Calculated properties

DFT-PBEsol predicts that cubic Sn$_{3}$Sb$_{4}$ (P$\bar{4}$3m) (under an applied pressure of 2 GPa) has a cell volume per atom of 31.8 Å³ per atom.
PBEsol+DMFT gives cubic titanium disulfide (Pa$\bar{3}$) a highest long-lived on-site d-electron moment in the paramagnetic (PM) phase of 0.083 μB, a max. instantaneous d moment of 1.439 μB and a m*/m$_{band}$ of 1.152.
optPBE-vdW predicts that Ni2CoCuIn8 (P422) has a N(E) within ~0.4 eV of E$_{F}$ of 0.616 states/eV per atom.
hybrid DFT (HSE06) gives monoclinic Ca$_{2}$Ge$_{4}$Se$_{3}$S$_{3}$ (P2/m) (fixed Ca$_{2}$Sn$_{4}$Se$_{3}$S$_{3}$ cell) a calculated bandgap energy of 1.12 eV.
DFT-PBEsol gives triclinic ordered Si$_{0.5}$Ge$_{0.5}$S$_{2}$ (P1) (remark: doubtful) a hole conductivity effective mass (directional harmonic mean) of 1.109 m_e.
DFT (r2SCAN) gives VO2 (Cmcm) (+2.25% biaxial strain in the (001) plane, other dimensions held) (remark: doubtful: the run may have ended in a false, metastable or unconverged electronic or spin state) a mean nearest-neighbour distance of 1.771 Å, a shortest V–neighbor distance in the first coordination shell of 1.678 Å and a longest V–neighbour distance in the first coordination sphere of 2.045 Å.
rev-vdW-DF2 gives alpha-CO (P213) (-2.4% uniaxial strain along [001]) a median optical transition energy of 10.05 eV, a strain energy of 0.158 meV per atom and a uniaxial normal stress (compression negative) of -0.029 GPa.
DFT (LDA) predicts that an atomically thin sheet of ScAlCl$_{6}$ (+1.5% in-plane biaxial strain) (remark: doubtful) has a hole conductivity effective mass (directional harmonic mean) of 1.547 m_e.
PET-OMat-S (machine-learned potential) gives cubic MgPd$_{2}$Ga (Fm$\bar{3}$m) a heat of formation of -0.70 eV atom⁻¹.
r2SCAN+rVV10 gives HfPoSe4 (P2/m) a cell volume per atom of 27.6 Å³ per atom.
DFT-PBEsol gives MnPtS2 (R-3m) a heat of formation of -0.47 eV atom⁻¹.
hybrid DFT (HSE06) predicts that tetragonal Ti$_{5}$Pt$_{4}$Al (P4/mmm) (remark: without LO-TO splitting) has a highest-frequency Γ mode without LO–TO splitting of 328 cm⁻¹.
hybrid DFT (HSE06) gives monoclinic AgInOS (P2$_{1}$/c) (remark: doubtful) a hole conductivity effective mass (directional harmonic mean) of 1.437 m_e.
r2SCAN+D3(BJ)-ATM predicts that monoclinic C$_{20}$H$_{12}$N$_{4}$S$_{4}$ (C2/c) has a calculated minimum vertical band gap of 1.349 eV.
DFT (r2SCAN) predicts that trigonal ordered HfS$_{0.5}$Se$_{1.5}$ (P3m1) (remark: doubtful: it includes the strain energy of another functional's geometry) has a heat of formation of -1.62 eV atom⁻¹.
DFT-PBEsol predicts that cubic CaYSe$_{2}$ (Fd$\bar{3}$m) has a cell volume per atom of 23.9 Å³ per atom.